First-principles data

formula  space group  case  theory  remark  result
beta-gallia  C2/m  N incorporated on the O sublattice neighboring Li at an interstitial site, charge +1, spin 1/2, on the O site with 3 Ga at a mean 1.87 Å, about C1 symmetry, nucleus: O with 3 Ga at 1.81 to 1.94 Å, 2.94 Å from the atom with the most spin  r²SCAN on HSE06 geometries  in a test radical the isotropic part was over 25% off the all-electron value  isotropic ¹⁷O hyperfine constant A_iso -5.84 MHz; ¹⁷O anisotropic hfi parameter (A∥ − a)/2 -5.09 MHz
monoclinic ZrO2  P21/c  Ni on Zr's site, charge +2, spin 1, about C1 symmetry, nucleus: O with 3 Zr at 2.06 to 2.14 Å, 4.73 Å from the atom with the most spin  r²SCAN on HSE06 geometries  a lower, rearranged state exists; in a test radical the isotropic part was over 25% off the all-electron value  isotropic ¹⁷O hyperfine constant A_iso -6.41 MHz; ¹⁷O anisotropic hfi parameter (A∥ − a)/2 -6.70 MHz
alpha-aluminium oxide  R-3c  C incorporated on the Al sublattice neighboring Ga incorporated on the Al sublattice, charge +3, spin 1, about C1 symmetry, nucleus: O with 3 Al at 1.88 to 2.02 Å, with the most spin  HSE06  -  isotropic ¹⁷O hyperfine constant A_iso -26.6 MHz; ¹⁷O anisotropic hfi parameter (A∥ − a)/2 -59.2 MHz; ¹⁷O CQ -12.1 MHz; ηQ 0.19; N↑ − N↓ in the atom's Voronoi cell 0.768 electrons; s-orbital spin population in the atom's PAW sphere 0.012 electrons
rutile TiO2  P42/mnm  Rh on Ti's site, charge 0, spin 1/2, about C2h symmetry, nucleus: O with 2 Ti at 1.93 to 1.98 Å and 1 Rh at 1.98 Å, 1.98 Å from the atom with the most spin, mean of 2 alike  r²SCAN on HSE06 geometries  in a test radical the isotropic part was over 25% off the all-electron value  isotropic ¹⁷O hyperfine constant A_iso -6.87 MHz; ¹⁷O anisotropic hfi parameter (A∥ − a)/2 -9.33 MHz
magnesia  -  N incorporated on the O sublattice neighboring a Mg vacancy defect, charge 0, spin 1/2, about Cs symmetry, nucleus: O with 1 N at 1.42 Å and 3 Mg at 1.99 to 2.29 Å, 1.42 Å from the atom with the most spin  r²SCAN on HSE06 geometries  this charge is never the stable one; in a test radical the isotropic part was over 25% off the all-electron value  isotropic ¹⁷O hyperfine constant A_iso -35.1 MHz; ¹⁷O anisotropic hfi parameter (A∥ − a)/2 -34.8 MHz
ordered Hf0.5Zr0.5O2  Pc  Al incorporated on the Zr sublattice neighboring Ti incorporated on the Hf sublattice, polar orthorhombic phase, Hf and Zr in alternate (001) planes, charge -2, spin 1/2, about C1 symmetry, nucleus: O with 1 Al at 1.91 Å, 1 Hf at 2.06 Å and 1 Zr at 2.18 Å, 2.79 Å from the atom with the most spin  PBEsol on HSE06 geometries  -  isotropic ¹⁷O hyperfine constant A_iso -2.81 MHz; ¹⁷O anisotropic hfi parameter (A∥ − a)/2 -0.77 MHz; ¹⁷O CQ -1.59 MHz; N↑ − N↓ in the atom's Voronoi cell 0.005 electrons
hafnium dioxide  Pca21  O self-interstitial neighboring the O self-interstitial, charge +1, spin 1/2, about C1 symmetry, nucleus: O with 1 O at 1.43 Å and 3 Hf at 2.08 to 2.73 Å, part of the defect, 3.19 Å from the atom with the most spin  DD-PBE0 on HSE06 geometries  this charge is never the stable one; the electron may be partly the host's own  isotropic ¹⁷O hyperfine constant A_iso -4.05 MHz; ¹⁷O anisotropic hfi parameter (A∥ − a)/2 -6.25 MHz; ¹⁷O CQ -17.2 MHz; N↑ − N↓ in the atom's Voronoi cell 0.032 electrons
bixbyite indium sesquioxide  -  Mo incorporated on the In sublattice neighboring F at an interstitial site, charge +1, spin 1/2, on the In site with 6 O at a mean 2.19 Å, about C1 symmetry, nucleus: O with 1 Mo at 1.94 Å and 3 In at 2.27 to 2.31 Å, 1.94 Å from the atom with the most spin  r²SCAN on HSE06 geometries  in a test radical the isotropic part was over 25% off the all-electron value  isotropic ¹⁷O hyperfine constant A_iso -5.21 MHz; ¹⁷O anisotropic hfi parameter (A∥ − a)/2 -7.36 MHz
HfSiO4  I41/amd  N on O's site next to Si on Hf's site, charge 0, spin 1/2, about Cs symmetry, nucleus: O with 1 Si at 1.59 Å and 1 Hf at 1.99 Å, 2.83 Å from the atom with the most spin, mean of 2 alike  PBEsol on HSE06 geometries  -  isotropic ¹⁷O hyperfine constant A_iso -2.00 MHz; ¹⁷O anisotropic hfi parameter (A∥ − a)/2 -2.79 MHz; ¹⁷O CQ -3.26 MHz; N↑ − N↓ in the atom's Voronoi cell 0.015 electrons
cubic yttrium(III) oxide  -  Al incorporated on the Y sublattice neighboring Si incorporated on the Y sublattice, charge 0, spin 1/2, on the Y site with 6 O at a mean 2.28 Å and the Y site with 6 O at a mean 2.28 Å, about C1 symmetry, nucleus: O with 4 Y at 2.23 to 2.29 Å, 4.26 Å from the atom with the most spin  DD-PBE0 on HSE06 geometries  this charge is never the stable one  isotropic ¹⁷O hyperfine constant A_iso -17.7 MHz; ¹⁷O anisotropic hfi parameter (A∥ − a)/2 -3.44 MHz; ¹⁷O CQ -1.03 MHz; N↑ − N↓ in the atom's Voronoi cell 0.067 electrons
alpha-quartz silicon dioxide  P3221  Hf incorporated on the Si sublattice neighboring S incorporated on the O sublattice, charge +1, spin 1/2, about C1 symmetry, nucleus: O with 2 Si at 1.60 to 1.62 Å, 3.05 Å from the atom with the most spin, the higher in isotropic coupling's size of 2 such  HSE06  -  isotropic ¹⁷O hyperfine constant A_iso -2.25 MHz; ¹⁷O anisotropic hfi parameter (A∥ − a)/2 -2.15 MHz; ¹⁷O CQ -5.05 MHz; ηQ 0.18; N↑ − N↓ in the atom's Voronoi cell 0.012 electrons; net p-electron spin within the atom's projector augmented-wave sphere 0.009 electrons
tetragonal germanium oxide  -  As incorporated on the Ge sublattice, charge 0, spin 1/2, about D2h symmetry, nucleus: O with 2 Ge at 1.87 Å and 1 As at 1.95 Å, 1.95 Å from the atom with the most spin, mean of 2 alike  r²SCAN on HSE06 geometries  this charge is never the stable one; in a test radical the isotropic part was over 25% off the all-electron value  isotropic ¹⁷O hyperfine constant A_iso -112 MHz; ¹⁷O anisotropic hfi parameter (A∥ − a)/2 -10.1 MHz